Computed values

1. Sr2MnTiO6 (Fm-3m, no. 225): r2SCAN+U frequency of the highest phonon mode 818 cm⁻¹, average phonon frequency 337 cm⁻¹, Debye temperature from the first moment of the phonon density of states 646 K, maximum phonon gap 174 cm⁻¹, zero-point vibrational energy (ZPVE) 62.6 meV/atom, constant-volume specific heat capacity at 298 K 0.525 J/g·K
2. nickel perchlorate (R-3, no. 148): r2SCAN+rVV10 frequency of the highest phonon mode 1313 cm⁻¹, average phonon frequency 505 cm⁻¹, Debye temperature from the first moment of the phonon density of states 969 K, maximum phonon gap 277 cm⁻¹, zero-point vibrational energy (ZPVE) 94.0 meV/atom, constant-volume specific heat capacity at 298 K 0.680 J/g·K